First-principles data

At the HSE06 on r2SCAN geometries level, an In atom (neighbours O at 1.98, 2.04, 2.09 and 2.10 Å; nearest metal In at 3.06 Å; 2.56 Å from the defect) at an O vacancy (charge +1; the missing O was bonded to 4 In; nearest metals In at 2.1 Å, In at 2.2 Å, In at 2.6 Å, In at 2.6 Å and In at 3.7 Å) in amorphous In-Ga-Zn oxide (In:Ga:Zn = 3:1:1) (remark: not checked against measurements; a learned potential made the glass; the structure isn't a minimum in HSE06; it may ionize in a larger cell; this method's Ga and In couplings were 30 to 70% too small in two measured radicals; the isotropic part lacks core polarization; this form is never the stable one in HSE06) shows an isotropic hyperfine constant A_iso of ¹¹⁵In of 108 MHz, a smallest-magnitude principal value of the ¹¹⁵In hyperfine tensor of 107 MHz, a principal ¹¹⁵In hyperfine coupling constant of intermediate magnitude of 107 MHz and a ¹¹⁵In hyperfine coupling tensor principal component (largest in magnitude) of 110 MHz.
According to rev-vdW-DF2, a 5-layer stack of MoS2 in AbA CaC AcA BaB AbA stacking (stacking order: bottom → top, anions: uppercase) (remark: not checked against measurements) has a theoretical electronic band gap of 0.93 eV.
At the rev-vdW-DF2 on r2SCAN+rVV10 geometries level, one Ne atom in a-SiC:H (42 at.% H, Si40C44H60) (most stable site in a single supercell, center 2.37 Å from the nearest unperturbed host atom, shortest guest–host distance d(Ne–H) = 2.42 Å) (remark: not checked against measurements; the glass is a bond-switching model) shows an insertion energy (from the gas phase, negative when bound) of -0.04 eV.
At the rev-vdW-DF2//PBE0-D3(BJ) level, the gas-phase reaction AlH(CH3)2 → Al(CH3) + CH4 (remark: not checked against measurements) shows an enthalpy change for the reaction at 298 K of 94.6 kJ/mol.
According to transition-state theory with Eckart tunneling on PBE0-D3(BJ)//ωB97X-D3(BJ), the gas-phase ligand exchange Zn(CH3)2 + SiH3N(CH3)2 → Zn(N(CH3)2)(CH3) + SiH3CH3 (remark: not checked against measurements) has a base-10 logarithm of the limiting high-pressure rate constant k∞ in cm³ molecule⁻¹ s⁻¹ at 100 °C of -26.2, a base-10 logarithm of the limiting high-pressure rate constant k∞ in cm³ molecule⁻¹ s⁻¹ at 200 °C of -23.8, a base-10 logarithm of the limiting high-pressure rate constant k∞ in cm³ molecule⁻¹ s⁻¹ at 300 °C of -22.3 and a base-10 logarithm of the limiting high-pressure rate constant k∞ in cm³ molecule⁻¹ s⁻¹ at 400 °C of -21.2.
According to DFT (r2SCAN), nitrogen vacancy (V_N) in the vicinity of the SiO2/GaN(1-100) interface (3.4-Å depth into GaN relative to interface 2, bonded to 4 Ga atoms) (remark: one site in one model; shallow levels aren't counted) has a stable charge state at the VBM of GaN of 1 e and a most stable defect charge when the Fermi energy is at the bottom of the GaN conduction band of 0.00 e.
At the CCSD(T)//ωB97X-D3(BJ) level, the gas-phase dissociative ionization e⁻ + NCl2Br → NClBr + Cl⁺ + 2 e⁻ (remark: not checked against measurements) shows a thermochemical threshold Eth(0 K) of 14.42 eV.
According to r2SCAN-D4/SMD//B3LYP-D4, Mo–O bond cleavage in MoO2(OH)-OMoO2OH (a cluster model of MoO3) by HCl in aqueous solution (1 M pre-complexed etchant, +3 explicit H2O, new metal-ligand bond forms first) (remark: this method missed its lab check; the metal has fewer neighbors than in many solids, so may react far more easily than its film; the metal may hold too few waters; ωB97M-V's barriers on metals are below measured ones; forms with a further bridge, which can be much lower, were left out) has a largest free energy barrier at 25 °C measured from the reactants or any preceding minimum of 80.5 kJ/mol and a log₁₀(k_TST/s⁻¹) per bond (25 °C, [preassociated etchant] = 1 M) of -1.3.
According to RPBE on rescaled rev-vdW-DF2 geometries, one platinum atom incorporated on the iridium sublattice of IrSi at 3.5 Å below the silicon-terminated (011) face (b < a < c setting) (remark: the same calculation in rev-vdW-DF2 missed its lab check on pure metals) has a formation energy of substitutional Pt on the Ir site (referenced to the elemental solids) of -0.28 eV.
At the ωB97M-V//PBE0-D3(BJ) level, the gas-phase reaction PdMe2(PMe3)2 → PdMe2(PMe3) + PMe3 (remark: not checked against measurements) shows a BDE_298 of 141.6 kJ/mol, a ΔG (298 K, 1 bar) of 82 kJ/mol, a ΔG (500 K, 1 bar) of 41 kJ/mol and a ΔG (700 K, 1 bar) of 1 kJ/mol.
At the RPBE//rev-vdW-DF2 level, the reaction Ir(CH2CHCHCH2)Cp(g) + 25/2 H2(g) → Ir(s) + 9 CH4(g) (remark: this method missed its lab check, putting depositions too far uphill) shows a reaction energy (electronic) of -12.22 eV, a reaction free energy at 200 °C with each gas at 1 bar of -8.22 eV, a reaction free energy at 300 °C with each gas at 1 bar of -7.78 eV and a reaction free energy at 400 °C with each gas at 1 bar of -7.30 eV.
At the r2SCAN+rVV10 level, a surface N atom (bonded to 2 H and Al, and to Al of the adsorbate; donating 2 H bonds to N; level with the adsorbate-free surface's top heavy atom) beside the adsorbed product of the step N-AlMe(OiPr)* + NH3 → N-Al(NH2)(OiPr)* + CH4 (earlier: AlMe2(OiPr) monomer binds at N-H and loses Me as CH4) on AlN(10-10) with coadsorbed NH2 and H, one on each first-layer Al and N atom, respectively (surface coverage 1.08 nm⁻²) (remark: the product may have lower forms) shows a N-H bond distance of 1.02 Å, a N-Al bond distance of 1.89 Å, a N(surface)-Al(adsorbate) bond distance of 1.93 Å and a shortest donated H-bond distance d(H···N) of 2.15 Å.
At the transition-state theory on r2SCAN+rVV10 level, the reaction [C6H17N2Si]* + Ru(EtCp)(NC4H4) → EtCp* + [C6H17N2Si]Ru(NC4H4)* (Ru(EtCp)(NC4H4) = (ethylcyclopentadienyl)(pyrrolyl)ruthenium) at a full inhibitor layer of bis(dimethylamino)dimethylsilane (bound by SiMe2(NMe2)2 → SiC6H17N2* + ½ H2; 1.9 per nm²) on clean ruthenium (0001) surface (1.57 nm² surface unit cell, gas-phase pressure of 10 Pa) (remark: not checked against measurements; from a constrained structure, not a true saddle; the final products' energy is unknown; with estimated vibrations) shows a log10 of net reaction events per site per second at 150 °C, disregarding competing reactions of -42.3, a log10 of net reaction events per site per second at 250 °C, disregarding competing reactions of -34.5 and a log10 of net reaction events per site per second at 350 °C, disregarding competing reactions of -29.2.
According to DD-PBE0 + transition-state theory with r2SCAN prefactors, O-vacancy defect in an a-Ga-Zn-O film composition of Ga:Zn = 2:1 (atomic) (model 4 (168 atoms/cell)) (remark: a learned potential made the glass; not checked against measurements) has a log10 of the defect diffusion coefficient in cm²/s for charge state +2 at 100 °C of -20.6, a log10 of the defect diffusion coefficient in cm²/s for charge state +2 at 200 °C of -16.6, a log10 of the defect diffusion coefficient in cm²/s for charge state +2 at 300 °C of -14.1 and a log10 of the defect diffusion coefficient in cm²/s for charge state +2 at 400 °C of -12.3.
According to HSE06 (partly with r2SCAN force constants) + T-matrix and Boltzmann transport, sulfur replacing carbon in 4H-CSi (P63mc, no. 186) (4H phase, 1×10²⁰ cm⁻³ neutral defects on C h sites) (remark: the same calculation in r2SCAN missed its lab check; from a small supercell, whose images affect the defect strongly) has an in-plane (⊥ c) lattice thermal conductivity at 300 K of 269 W/(m K) and a κph(300 K) along c of 241 W/(m K).
According to r2SCAN+rVV10, antipolar ZrO2 (orthorhombic, Pbca, No. 61) with cation-site occupancies of 6.25% La and 6.25% Y and a compensating O-site vacancy fraction of 3.12% (cell and ions relaxed to zero stress, single Zr28La2Y2O62 SQS cell) has an ECN of La of 6.5, a mean La bond length of 2.398 Å, an ECN of Zr of 6.6, a mean Zr bond length of 2.144 Å, an ECN of Y of 6.6 and a mean Y bond length of 2.286 Å.
According to PBEsol on r2SCAN geometries, Al solute in RuTi (Pm-3m, no. 221) (rich conditions defined by equilibrium with the elemental solids or by vacancy formation energies falling to zero, other intermetallic or compound phases disregarded) (remark: the same calculation in r2SCAN missed its lab check; this route is in doubt) has an equilibrium activation energy for diffusion by the Ru vacancy mechanism, relative to its most stable site (Ru-rich limit) of 9.71 eV, an activation energy for Ti-vacancy-mediated diffusion at equilibrium under Ru-rich conditions, referenced to the most stable site of 5.07 eV, an activation energy for Ru-vacancy-mediated diffusion at equilibrium under Ti-rich conditions, referenced to the most stable site of 5.38 eV and an equilibrium activation energy for diffusion by the Ti vacancy mechanism, relative to its most stable site (Ti-rich limit) of 6.78 eV.
According to PBE0-D3(BJ), gaseous InF3(OH2) has a shortest In-F distance, centre to ligand of 1.928 Å, a maximum centre–ligand In–F bond distance of 1.945 Å, a d_In-O (central atom-ligand bond) of 2.261 Å, an IAO partial charge of the central In atom of 1.66 e and a q(In) of the central atom from Bader analysis of 2.09 e.
According to hybrid DFT (HSE06), tungsten replacing gallium in beta-Ga2O3 (octahedrally coordinated Ga site, q = +3) has a W–O distance to the 2 nearest O neighbors of 1.84 Å, a radial force constant kr between W and each of its 2 nearest O neighbours of 20.8 eV/Å², a d(W–O) for the 3rd nearest O atom of 1.91 Å, a k_stretch(W–O) for the 3rd nearest O of 11.7 eV/Å², an interatomic distance r(W–O) to the 4th closest O atom of 1.93 Å and a k_stretch(W–O) for the 4th nearest O of 11.0 eV/Å².
According to hybrid DFT (HSE06), carbon replacing oxygen in MgO (charge +2, spin 1, about C2v symmetry, nucleus: Mg with 5 O at 1.90 to 2.16 Å and 1 C at 2.10 Å, 2.1 Å from the atom with the most spin, mean of 2 alike) (remark: this charge is never the stable one; the isotropic part lacks core polarization) has a ²⁵Mg A-tensor eigenvalue closest to zero of -0.63 MHz, a ²⁵Mg principal hyperfine coupling constant of intermediate magnitude of 1.69 MHz and a largest-magnitude ²⁵Mg A-tensor eigenvalue of 1.94 MHz.
According to ωB97M-V//ωB97X-D3(BJ), gaseous ZnF2 (name: zinc difluoride) has an E(cation//cation) − E(cation//neutral) of 0.01 eV and an E(anion, optimized) − E(anion, neutral geometry) of -0.64 eV.
At the r2SCAN+rVV10 level, lone Hf atom on a substrate-free pristine GaSe single layer (relaxed adsorbed position, 64 atoms per periodic cell of the sheet) shows an E_HOMO − E_vac (atom side) of -4.03 eV and an ε_LUMO relative to E_vac on the atom's side of -3.69 eV.
According to B2GP-PLYP-D3(BJ)//ωB97X-D3(BJ), the gas-phase dissociative ionization e⁻ + NEt2 → CH3CHNCH2CH3⁺ + H + 2 e⁻ (parent molecule: diethylaminyl radical) (remark: not checked against measurements) has a thermochemical threshold Eth(0 K) of 9.74 eV.
At the r2SCAN ΔSCF on r2SCAN+rVV10 geometries level, a C atom (in C4H10O3P; bonded to 3 H and C) of reacted BuPO3H2 (split into C4H10O3P (on Hf) and H (on O)) on hydroxylated (-111) face of monoclinic-phase HfO2 bearing 2.3 terminal and 2.3 bridging OH groups per square nanometer (surface coverage 0.76 nm⁻²) (remark: not checked against measurements; other products may be lower) shows a core-level C 1s binding-energy shift (relative to C bonded to 3 H and C in gaseous BuPO3H2) of -0.26 eV, an initial-state part of the C 1s shift (relative to C bonded to 3 H and C in gaseous BuPO3H2) of 0.47 eV and a final-state (screening) part of the C 1s shift (relative to C bonded to 3 H and C in gaseous BuPO3H2) of -0.73 eV.